Computed values

According to r2SCAN with a full core hole, a hydroxyl's O at interstitial H (charge +1) in amorphous multicomponent oxide with In, Ga and Zn cations in a mole ratio of 1:3:2 (remark: such values missed their lab check; a learned potential made the glass) has a shift in the centre of gravity of the O K-edge absorption with respect to the same atom in the absence of the defect, mean across 16 sites of 0.87 eV, a shift in the centre of gravity of the O K-edge absorption with respect to the same atom in the absence of the defect, minimum across 16 sites of 0.59 eV, a ΔE_centroid (O K-edge XAS, same atom with defect minus without, max over 16 sites) of 1.24 eV and a 1σ spread in the O K-edge centroid shift across 16 sites of 0.19 eV.

According to transition-state theory on optB88-vdW//r2SCAN+rVV10, MoOF4 adsorbed on OH-terminated wz-CoO(0001), 5.7 bridge-bonded OH per nm², a model for cobalt's native oxide (1.40 nm² cell) (remark: not checked against measurements; includes a rearrangement of the surface; this method nearly closes the oxide's gap) has an Arrhenius activation energy E_a,des for desorption of the intact molecule, T = 250 °C of 2.64 eV, a lg(k_des/s⁻¹), molecular desorption, T = 150 °C of -13.8, a lg(k_des/s⁻¹), molecular desorption, T = 250 °C of -7.8, a lg(k_des/s⁻¹), molecular desorption, T = 350 °C of -3.8 and a lg(k_des/s⁻¹), molecular desorption, T = 450 °C of -0.8.

At the ωB97M-V//PBE0-D3(BJ) level, the gas-phase reaction WO2Cl2 → WOCl2 + O (remark: not checked against measurements; unsure, as CCSD(T) disagrees; a ground state's spin is unsure) shows a bond dissociation enthalpy, ΔH_298 of 654.8 kJ mol⁻¹, a Gibbs free energy of reaction at 298 K and 1 bar of 607 kJ mol⁻¹, a Gibbs free energy of reaction at 500 K and 1 bar of 575 kJ mol⁻¹ and a Gibbs free energy of reaction at 700 K and 1 bar of 543 kJ mol⁻¹.

At the transition-state theory on ωB97M-V//r2SCAN+rVV10 level, the reaction O-H* + HfCp(NMe2)3 → O-Hf(C5H5)(NMe2)2* + HNMe2 (HfCp(NMe2)3 = (cyclopentadienyl)tris(dimethylamido)hafnium) on amorphous SiO2 surface with an OH density of 4.1 nm⁻² (1.45 nm² cell, gas at 10 Pa) (remark: r2SCAN+rVV10 missed its lab check on sticking probabilities; one patch of a glass that a learned potential made; the slab has a lower form) shows a log10(k_rev/s⁻¹) at 250 °C of 8.3 and a log10 of the reactive sticking probability at 250 °C of 0.0.

At the DFT (r2SCAN) level, a random fcc Cu0.25Pd0.75 solid solution shows a mean Bader partial charge of Pd of -0.09 e and a mean Bader partial charge of Cu of 0.26 e.

At the optB88-vdW//rev-vdW-DF2 level, MoI3* → MoI2* + I* on the Mo/Si-terminated (110) surface of tetragonal MoSi2 (remark: the same calculation in rev-vdW-DF2 missed its lab check; the saddle has no imaginary mode on a rigid slab) shows a forward barrier E_a,fwd, referenced to the adsorbed reactant of 0.57 eV.

At the DFT (r2SCAN) level, an O atom (bonded to 1 In, 1 Ga and 2 Zn; 2.73 Å from the defect) at an O vacancy holding one H (charge -1; as H on metal; the missing O was bonded to 2 In, 1 Ga and 1 Zn; nearest metals Zn at 1.9 Å, In at 2.0 Å, In at 2.5 Å, Ga at 2.6 Å and Zn at 3.2 Å) in amorphous In-Ga-Zn oxide (In:Ga:Zn = 2:1:2) (remark: such values missed their lab check; a learned potential made the glass; metals trap two of the electrons, and in HSE06 such forms are almost never as stable as charge +1) shows a ¹⁷O NMR quadrupolar coupling parameter C_Q of -1.59 MHz and a η (EFG) of 0.70.

According to r2SCAN with semicore states, a Zn atom (bonded to 5 O at 1.97 to 2.24 Å) in amorphous multicomponent oxide with In, Ga and Zn cations in a mole ratio of 2:2:1 (defect-free, quenched sample 5) (remark: such values missed their lab check; a learned potential made the glass) has a C_Q (e²qQ/h) of ⁶⁷Zn of -14.1 MHz.

At the r2SCAN+rVV10 level, the intermediate structure of antiparallel bilayer PtSe2 halfway between its AbC-AcB and AbC-BaC states (under a vertical pressure of 4 GPa, sites lettered from the bottom, anions in capitals) (remark: not checked against measurements) shows an enthalpy relative to the AbC AcB stacking configuration of 61.02 meV per unit cell and a van der Waals gap (distance between facing atomic planes) of 2.691 Å.

According to transition-state theory on HSE06-D3(BJ)//r2SCAN+rVV10, MoO2Cl2 adsorbed on a full inhibitor layer of (diethylamino)trimethylsilane (bound by SiMe3(NEt2) + H* → SiC3H9* + C4H11N; 2.7 per nm²), less one molecule per cell, on amorphous Al2O3 surface with an OH density of 7.2 nm⁻² (1.11 nm² cell) (remark: not checked against measurements; one patch of a glass that a learned potential made; the slab has a lower form; with estimated vibrations) has an Arrhenius activation energy E_a,des for desorption of the intact molecule, T = 400 °C of 1.25 eV, a lg(k_des/s⁻¹), molecular desorption, T = 250 °C of 5.7, a lg(k_des/s⁻¹), molecular desorption, T = 400 °C of 8.4 and a lg(k_des/s⁻¹), molecular desorption, T = 550 °C of 10.1.

According to optB88-vdW//rev-vdW-DF2, the reaction Co(CH3C(CH2)CH3)(tmeda)Cl* → Co(tmeda)Cl* + CH3C(CH2)CH3* on Al/Co-terminated CoAl(110) (tmeda: tetramethylethylenediamine) (remark: the same calculation in rev-vdW-DF2 missed its lab check; a bond is so stretched that an adsorbate may be little more than its pieces; the barrier may be far too high, as the path may not begin at the reactant's lowest pose; no saddle, as the path falls straight to the products; further bonds break past the saddle) has an energy barrier of the proposed pathway from the adsorbed reactant of 0.19 eV.

At the r2SCAN+rVV10 level, the reaction O-H* + O-GaMe2* → (O)2GaMe* + CH4 (later ligand exchange; following O-H* + GaMe3 → O-GaMe2* + CH4; the grafted Ga is bonded to one O and one OH of the surface) on hydroxylated β-Ga2O3(010), with 5.8 terminal OH and 5.8 bridging OH per nm² (1.37 nm² cell) shows a Bader atomic charge Q(H) of the reacting atom in the transition-state structure of 0.45 e, a Bader atomic charge Q(Ga) of the reacting atom in the transition-state structure of 1.72 e and a Bader atomic charge Q(C) of the reacting atom in the transition-state structure of -0.44 e.

At the scalar-relativistic Hartree-Fock level, an isolated pair of neutral Ne atoms (lowest electronic state found, relative to the separate atoms) (remark: the same calculation in r2SCAN missed its lab check on noble gases' repulsion below 80 eV) shows an interatomic potential at 0.35 Å of 733.0 eV, an interatomic potential at 0.4 Å of 515.7 eV, an interatomic potential at 0.45 Å of 369.0 eV, an interatomic potential at 0.5 Å of 269.5 eV, an interatomic potential at 0.6 Å of 153.0 eV and an interatomic potential at 0.7 Å of 95.31 eV.

At the DFT (r2SCAN) level, a freestanding 0.81-nm-diameter nanowire oriented along the [111] direction of RhAl (#221) (20 atoms per repeat, as Al10Rh10) shows a N_broken/N_bulk for bonds no longer than 3.09 Å in the ideal cut of 31 % and a share of atoms with fewer nearest neighbours than in the bulk (ideal cut) of 80 %.

At the RPBE at r2SCAN's lattice level, hydrogen at an interstitial site (H_i) in ordered Hf0.5Zr0.5O2 (#7) (polar orthorhombic phase, Hf and Zr in alternate (001) planes, charge +1, C1 symmetry, local vibrational mode: the 3rd highest of 3, a bend or wag of H across its bond to O) (remark: may lie within the host's longitudinal optical band) shows a harmonic wavenumber of 811 1/cm.

According to hybrid DFT (HSE06), gallium-site ruthenium (RuGa) in GaP (net spin 1 μB at charge 0 and 2 μB at charge -1) (remark: the spin is unsure; such values missed their lab check) has an emission FWHM at 0 K for electron capture in charge state 0 of 0.15 eV and a free-to-bound emission linewidth at 0 K (hole capture in charge state -1) of 0.15 eV.

According to r2SCAN+rVV10, a freestanding ZrO2 membrane with (001) faces and 8 cation layers, derived from the centrosymmetric Pbcn polymorph (indexed on a 5.0 × 5.6 × 5.2 Å cell, bare) (remark: not checked against measurements; the Pbcn crystal isn't quite a minimum; the film left that phase as it relaxed, and what it became depends on the search) has a mean cation q_Bader (cation layer 1 from the surface, two-face average) of 2.58 e, a mean cation q_Bader (cation layer 2 from the surface, two-face average) of 2.66 e, a mean cation q_Bader (cation layer 3 from the surface, two-face average) of 2.67 e and a mean cation q_Bader (cation layer 4 from the surface, two-face average) of 2.67 e.

At the DFT (r2SCAN) level, t-ZrO2:Al (P42/nmc) with 6.25% Al on the cation sublattice and 1.56% charge-compensating V_O on the O sublattice (clamped to the polar phase's (001) plane at -3% biaxial strain, in its own lowest orientation, one quasi-random Zr30Al2O63 cell) (remark: not checked against measurements; the tetragonal cell is distorted, and is tetragonal only on average) shows a direction-averaged optical permittivity of 4.91.

According to r2SCAN+rVV10//rev-vdW-DF2, the reaction Ti(cyclo[CCHCHCHCH])(N(CH3)2)3* → Ti(N(CH3)2)3* + cyclo[CCHCHCHCH]* on Si-terminated C54-TiSi2(111) (remark: the same calculation in rev-vdW-DF2 missed its lab check; the surface itself rearranges; DFT didn't follow the whole path) has a forward barrier E_a,fwd, referenced to the adsorbed reactant of 0.87 eV.

According to HSE06+D3(BJ), a near-interfacial H_i defect in the a-HfO2/single-layer MoS2 heterostructure (0.3 Å into the monolayer MoS2 from interface 1, bonded to 1 O at charge +1, bonded to 1 Hf at charge -1, Fermi level at the VBM of monolayer MoS2, against H2 molecules) (remark: one site in one model; its depth differs with its charge; not checked against measurements) has a formation energy (q = -1) of 2.82 eV.

At the DFT (PBEsol) level, tetragonal P42/nmc HfO2 with Sc and Nb substituting 12.5% and 12.5% of the cations, respectively (stress-free, one quasi-random Hf24Sc4Nb4O64 cell) (remark: the same calculation in r2SCAN+rVV10 missed its lab check) shows an energy relative to the polar o-phase (Pca2_1) of 54.7 meV per formula unit.

At the r2SCAN+rVV10 level, Zn and Si co-doped wurtzite AlN (25% and 25% of cation sites, respectively) (stress-free, one quasi-random Al24Zn12Si12N48 cell, uniform polarization reversal through the layered hexagonal structure) shows a volume per cation at the transition state of 19.73 Å^3, an axial ratio c/a at the transition state of 1.306 and a calculated energy band gap (at the transition state) of 2.13 eV.

According to r2SCAN+rVV10, one Ne atom in organosilicate glass (SiCOH) with CH3/Si = 2/3 (Si27C18O45H54 model) (at one cell's bottleneck, centred 2.07 Å from the nearest atom of the undisturbed glass, closest contact Ne to H 2.48 Å) (remark: the glass is a bond-switching model) has a length of the jump through the saddle point of 3.6 Å, a greatest start-to-end displacement of an atom of the glass matrix in the activated hop of 0.4 Å, a single-hop migration barrier from the shallower site (coarser settings) of 0.02 eV and a hopping barrier for that one jump from its deeper minimum, using coarser settings of 0.06 eV.

At the ωB97M-V without VV10//ωB97X-D3(BJ) level, gaseous HfF2(OH) (name: difluoro(hydroxo)hafnium) shows an electric dipole moment of 2.56 D.

At the LAK on r2SCAN geometries level, an O atom (bonded to 3 In; 3.89 Å from the defect) at interstitial H (charge -1; as a hydroxyl; nearest metals In at 2.5 Å, In at 2.7 Å, In at 2.7 Å, In at 2.7 Å and In at 2.8 Å) in amorphous In-Ga oxide (In:Ga = 3:1) (remark: such values missed their lab check; a learned potential made the glass; it may ionize in a larger cell; metals trap two of the electrons, and in HSE06 such forms are almost never as stable as charge +1) shows a ¹⁷O NMR quadrupolar coupling parameter C_Q of 3.36 MHz.

According to ωB97X-D3(BJ), gaseous TaCl4Br⁻ (doublet, anion of: bromotetrachlorotantalum) has a most positive spin population of an individual chlorine atom from Hirshfeld analysis of 0.07 and a Hirshfeld spin population on the Br atom of 0.06.

According to HSE06 on r2SCAN geometries, an In atom (with a share of the trapped electrons; neighbours O at 2.14, 2.15, 2.30 and 2.46 Å; nearest metal In at 2.79 Å; 4.9 Å from the defect) at interstitial H (charge -1; as a hydroxyl; nearest metals In at 2.5 Å, Zn at 2.7 Å, Zn at 2.7 Å, Zn at 2.7 Å and Zn at 2.7 Å) in amorphous multicomponent oxide with In, Ga and Zn cations in a mole ratio of 1:1:4 (remark: such values missed their lab check, which had only other elements; a learned potential made the glass; metals trap two of the electrons, and in HSE06 such forms are almost never as stable as charge +1; includes a lasting rearrangement of the glass) has a C_Q(¹¹⁵In) of 474 MHz and a η (EFG) of 0.73.

According to r2SCAN+rVV10, free-standing single layer of 1T-PtS2 with one adsorbed bismuth atom has a ground-state charge for electron chemical potential at midgap of 0.00 e.

At the ωB97X-D3(BJ) level, an intermediate in the gas-phase exchange of ligands between HfCl4 and AlH(CH3)2 to give HfHCl3 and Al(CH3)2Cl (singlet, with both the old and the new bonds) shows an Al-Cl bond distance (bond that forms during the reaction) of 2.24 Å and a MBO of the Al–Cl bond that forms in the reaction of 0.73.

According to DFT (PBEsol), the polar orthorhombic Pca21 phase of ZrO2 in which lanthanum replaces 6.25% of the cations, filling consecutive cation planes normal to c one at a time, and 1.56% of the oxygen atoms are removed for charge balance (stress-free, Zr30La2O63 cell, uniform polarization reversal through the tetragonal structure) (remark: the same calculation in r2SCAN+rVV10 missed its lab check; real films switch at far lower fields) has an E_c,int from the path's maximum slope, forward direction of 10.9 MV/cm and an E_c,int from the path's maximum slope, backward direction of 5.6 MV/cm.

According to PBE0-D3(BJ)//ωB97X-D3(BJ), the gas-phase dissociation RuBr2(CO)3 → RuBr(CO)3 + Br (remark: not checked against measurements) has a dissociation energy at 0 K of 2.52 eV.

At the HSE06 on r2SCAN geometries level, an additional magnesium atom in an amorphous SiBCN matrix containing 8% hydrogen (charge 0, mean over cells) (remark: not checked against measurements; the glass is a bond-switching model; the guest binds to a flaw of the glass in some cells) shows an activation barrier for moving 10 Å from the ground-state site of 3.16 eV.